- diamond:Sb (Fd-3m host, 1.56% Sb occupancy of the C sites, 2.8×10²¹ dopants per cm³), periodic array of neutral dopants, at the undoped r2SCAN lattice, no spin-orbit coupling: LAK on r2SCAN geometries (remark: the same calculation in HSE06 missed its lab check) optical effective mass (undoped host with as many electrons in rigid bands) 0.431 m_e, unscreened plasma energy (undoped host with as many electrons in rigid bands) 2.98 eV
- hydroxylated α-Al2O3(0001) with 15.3 bridging OH/nm², reaction O-H* + Fe(iPr-amd)2 → O-Fe(iPr-amd)* + HiPr-amd (first ligand exchange; iPr-amd = N,N'-diisopropylacetamidinato), 1.37 nm² cell: RPBE//r2SCAN+rVV10 (remark: r2SCAN+rVV10 missed its lab check on barriers; crowded by its periodic images) activation barrier (from the adsorbed state) 0.54 eV, transition-state energy (relative to the separated reactants) 2.65 eV, reverse barrier (from the adsorbed products) 0.56 eV
- amorphous InGaZnO4 quenched at 3 K/ps, O atom (bonded to 3 In and 1 Ga; 2.77 Å from the defect) at an O vacancy holding one H (charge +1; as H on metal; the missing O was bonded to 1 In, 1 Ga and 1 Zn; nearest metals Zn at 1.8 Å, In at 2.0 Å, Ga at 2.5 Å, Ga at 3.3 Å and In at 3.7 Å): LAK on r2SCAN geometries (remark: such values missed their lab check; a learned potential made the glass) quadrupole coupling C_Q of ¹⁷O -1.50 MHz
- HfZrO4 in Pc, #7, oxygen–zirconium divacancy, on the O site with 1 Hf + 2 Zr neighbours at a mean 2.11 Å, net spin 1 μB at charge -1 and 0 μB at charge -2: hybrid DFT (HSE06) (remark: one charge is never the lowest (negative U); such values missed their lab check) relaxation energy (charge -1, from the geometry of charge -2) 1.22 eV, Huang Rhys factor (charge -1, from the geometry of charge -2) 36, effective phonon energy (charge -1, along the -1/-2 configuration coordinate) 28 meV, relaxation energy (charge -2, from the geometry of charge -1) 1.57 eV, Huang Rhys factor (charge -2, from the geometry of charge -1) 47, effective phonon energy (charge -2, along the -1/-2 configuration coordinate) 29 meV